Computed values

Task: estimate the vdW-DF2 result for the (100) Mg5ZnO6 surface (C2/m, No. 12) (12.7 Å thick film) (remark: doubtful: it includes the strain energy of another functional's geometry).
Answer: surface energy 0.91 J/m2

As measured, Zr (α (hcp), P63/mmc) has a mean surface energy of 1.9 J/m².
Task: estimate the PET-MAD-S 1.6 (machine-learned potential) result for the (001) surface of zirconium (Zr) (Fm-3m, No. 225) (4.5 Å thick film).
Answer: surface energy 1.33 J/m2

Q: What does optB88-vdW give for the (11-20) Pb2TeS surface (R-3m, No. 166) (8.7 Å thick film) (remark: doubtful: it includes the strain energy of another functional's geometry)?
A: The surface energy is 0.38 J/m2.

Task: estimate the PBEsol result for the (11-20) w-boron nitride surface (10.2 Å thick film) (remark: doubtful: it includes the strain energy of another functional's geometry).
Answer: surface energy 2.52 J/m2

Task: estimate the optB88-vdW result for the (100) SnGeO4 surface (P-42_1m, No. 113) (6.9 Å thick film) (remark: doubtful: it includes the strain energy of another functional's geometry).
Answer: surface energy 1.10 J/m2

Q: What does MACE-MPA-0 (machine-learned potential) give for the (100) LaNi2SnSi surface (I4mm, No. 107) (4.3 Å thick film)?
A: The surface energy is 1.06 J/m2.

Q: What does LDA give for the (001) surface of Cu3Al (Pmmn) (13.7 Å film) (remark: doubtful: it includes the strain energy of another functional's geometry)?
A: The surface energy is 1.58 J/m2.

Q: What does PBE give for the (010) Ba2LaNbO6 surface (C2/m, No. 12) (6.1 Å thick film)?
A: The surface energy is 0.83 J/m2.